- TaW5ReS22 (space group P1): r2SCAN with independent particles and HSE06's gap, at long wavelengths long-wave birefringence by independent particles 0.567, long-wave refractive index by independent particles 2.88
- NbZnMgLaN4 (space group P1): r2SCAN with independent particles and HSE06's gap, at long wavelengths long-wave birefringence by independent particles 0.031, long-wave refractive index by independent particles 2.51
- calcium hafnium oxide (Ca2Hf5O12) (space group P-1): r2SCAN with independent particles and HSE06's gap, at long wavelengths long-wave birefringence by independent particles 0.051, long-wave refractive index by independent particles 1.98
- ordered GaGeSe0.5S0.5 (space group P3m1): r2SCAN+D4 with independent particles and HSE06's gap, at long wavelengths long-wave birefringence by independent particles 0.045, long-wave refractive index by independent particles 2.93
- SiTeSe (space group C2/m): r2SCAN+rVV10 with independent particles and HSE06's gap, at long wavelengths long-wave birefringence by independent particles 0.493, long-wave refractive index by independent particles 2.54
- GaN3 (space group P-43m): r2SCAN with independent particles and HSE06's gap, at long wavelengths long-wave birefringence by independent particles 0.000, long-wave refractive index by independent particles 1.29
- Ga2As2HBr (space group P3m1): r2SCAN with independent particles and HSE06's gap, at long wavelengths long-wave birefringence by independent particles 0.252, long-wave refractive index by independent particles 2.66
- ZnCuRb2SiAs3 (space group Pm): r2SCAN with independent particles and HSE06's gap, at long wavelengths long-wave birefringence by independent particles 1.142, long-wave refractive index by independent particles 2.81
- gallium aluminum telluride (GaAlTe5) (space group Cm): an independent-particle absorption spectrum (r2SCAN+rVV10, shifted to HSE06's gap) long-wave birefringence by independent particles 0.961, spread of the onset of absorption between polarisations 0.18 eV, long-wave refractive index by independent particles 3.43, electronic permittivity by independent particles 11.78, limiting solar efficiency of a film 50 nm thick 11.4 %, calculated height of the onset of absorption above the band gap 0.47 eV
- Ba2ZrSbO6 (space group R3): r2SCAN with independent particles and HSE06's gap, at long wavelengths long-wave birefringence by independent particles 0.025, long-wave refractive index by independent particles 2.13
- mercury indium selenide (HgIn2Se2) (space group P-6m2): r2SCAN with independent particles and HSE06's gap, at long wavelengths long-wave birefringence by independent particles 0.271, long-wave refractive index by independent particles 2.77
- lanthanum iron rhodium oxide (La2FeRhO6) (space group P2_1/c): r2SCAN+U with independent particles and r2SCAN+U's gap, at long wavelengths long-wave birefringence by independent particles 0.021, long-wave refractive index by independent particles 2.63
- orthorhombic MoBi2O6: r2SCAN with independent particles and HSE06's gap, at long wavelengths long-wave birefringence by independent particles 0.090, long-wave refractive index by independent particles 2.39
- tantalum vanadium oxide (Ta2V4O9) (space group C2/c): r2SCAN+U with independent particles and r2SCAN+U's gap, at long wavelengths long-wave birefringence by independent particles 0.311, long-wave refractive index by independent particles 2.77
- GeS (space group Cmcm): r2SCAN+D4 with independent particles and HSE06's gap, at long wavelengths long-wave birefringence by independent particles 0.492, long-wave refractive index by independent particles 2.83 [experiment: GeS (Pnma): refractive index = 3.5 (single crystal, 298 K, zero-frequency limit, electronic part only)]
- Zr2YNaRb6As6 (space group Ibam): an independent-particle absorption spectrum (r2SCAN, shifted to HSE06's gap) long-wave birefringence by independent particles 0.479, spread of the onset of absorption between polarisations 0.42 eV, long-wave refractive index by independent particles 2.47, electronic permittivity by independent particles 6.10, limiting solar efficiency of a film 100 nm thick 20.2 %, calculated height of the onset of absorption above the band gap 0.31 eV